HfZrSiGeO8 (Pm) by r2SCAN+D3(BJ) (remark: doubtful) => m$_h$* (harmonic average over directions) 3.247 m₀
hexagonal ordered Ge$_{1.5}$Sn$_{1.5}$N$_4$ (P$\bar{6}$, No. 174) by PW91 (remark: doubtful) => m$_h$* (harmonic average over directions) 2.376 m₀
InGaAl10As12 (Amm2) by r2SCAN+rVV10 => m$_h$* (harmonic average over directions) 0.264 m₀
BN (Fmm2), sheet, 5 layers by rev-vdW-DF2 => m$_h$* (harmonic average over directions) 0.922 m₀
orthorhombic Y$_3$NbO$_7$ (Cmcm, No. 63) by DFT-PBE => m$_h$* (harmonic average over directions) 2.051 m₀
Ba2BiSbO4Cl2 (Amm2) by DFT-PBEsol => m$_h$* (harmonic average over directions) 3.088 m₀, Hill-averaged shear modulus G$_H$ 22.41 GPa, Young's modulus E in the Hill approximation 57.72 GPa, highest Γ-point phonon frequency of the simulation cell 568.7 cm^-1, E$_{mix}$ (ref. BaSbO$_2$Cl and BaBiO$_2$Cl, both Cmcm) -0.740 meV atom⁻¹, Poisson's ratio ν$_H$ in the Hill approximation 0.288
trigonal Cu$_2$InAlO$_4$ (P$\bar{3}$m1, No. 164) by DFT-PBEsol (remark: doubtful) => m$_h$* (harmonic average over directions) 2.843 m₀
hexagonal AlGa$_2$B$_3$N$_3$P$_3$ (P$\bar{6}$2m, No. 189) by PBE+D3(BJ) (remark: doubtful: the gap is so narrow that the bands may be inverted) => m$_h$* (harmonic average over directions) 0.221 m₀
Sc2InGa2N5 (Cm) by vdW-DF-cx => m$_h$* (harmonic average over directions) 0.492 m₀
orthorhombic Ca$_4$BiSbO (Cmcm, No. 63) by DFT-PBE => m$_h$* (harmonic average over directions) 0.217 m₀, E$_{mix}$ (ref. Ca$_4$Sb$_2$O and Ca$_4$Bi$_2$O, both I4/mmm) 0.968 meV atom⁻¹
Sb4S3Se3 (P2/m), sheet, 3 layers by PBE+D3(BJ) (remark: doubtful: the gap is so narrow that the bands may be inverted) => m$_h$* (harmonic average over directions) 0.515 m₀
orthorhombic Cs$_2$Au$_2$I$_3$Br$_3$ (Fmm2, No. 42) by DFT-PBE => m$_h$* (harmonic average over directions) 0.192 m₀, E$_{mix}$ (ref. CsAuBr$_3$ and CsAuI$_3$, both I4/mmm) -2.377 meV atom⁻¹
double perovskite K$_2$AgSbCl$_6$ by PBEsol+D3 => m$_h$* (harmonic average over directions) 0.321 m₀
InS (C2/m), sheet, 1 layer by DFT (LDA) => m$_h$* (harmonic average over directions) 0.545 m₀
trigonal InGaSSe (P3m1, No. 156), two-dimensional structure, 3 monolayers by DFT (LDA) => m$_h$* (harmonic average over directions) 2.039 m₀
monoclinic HfTiN$_2$BrCl (Pm, No. 6) by DFT (LDA) (remark: doubtful) => m$_h$* (harmonic average over directions) 0.433 m₀
TiSi3O8 (Immm) by vdW-DF2 => m$_h$* (harmonic average over directions) 1.499 m₀
triclinic SiGe$_3$N$_4$O$_2$ (P1, No. 1) by DFT (LDA) (remark: doubtful) => m$_h$* (harmonic average over directions) 2.008 m₀
1T-tin diselenide, two-dimensional structure, 1 monolayer by r2SCAN+D3(BJ) => m$_h$* (harmonic average over directions) 0.370 m₀
GeBiSbTe4 (R3m, No. 160) by GLLB-SC => m$_h$* (harmonic average over directions) 0.746 m₀
Cs2Se3 (Cmc21) by PW91 => m$_h$* (harmonic average over directions) 2.515 m₀
orthorhombic SnSi$_9$Ge$_2$ (Fmm2, No. 42) by DFT (r2SCAN) => m$_h$* (harmonic average over directions) 0.241 m₀, Hill-averaged shear modulus G$_H$ 46.21 GPa, Young's modulus E in the Hill approximation 115.9 GPa, highest Γ-point phonon frequency of the simulation cell 499.7 cm^-1, E$_{mix}$ (ref. SnSi$_3$ and Si$_3$Ge, both Fmm2) 3.578 meV atom⁻¹, Poisson's ratio ν$_H$ in the Hill approximation 0.254
monoclinic Y$_2$Lu$_2$S$_3$O$_3$ (C2, No. 5) by DFT (r2SCAN) (remark: doubtful) => m$_h$* (harmonic average over directions) 1.111 m₀
triclinic MgSnGeSiN$_4$ (P1, No. 1) by DFT-PBE (remark: doubtful) => m$_h$* (harmonic average over directions) 3.457 m₀